Computed values

Calculations on LiNbO3-type InFeO3 (R3c, No. 161) with HSE06 yield a calculated VBM–CBM gap of 3.7 eV.

With HSE06, we obtain for Mg3CrN4 (Pnma) a calculated VBM–CBM gap of 2.6 eV.

Calculations on Na2O2 (P-62m, No. 189) with evGW0 yield a calculated VBM–CBM gap of 6.6 eV.

With PBE, we obtain for BeBa3S4 (I-43m, No. 217) a calculated VBM–CBM gap of 2.3 eV.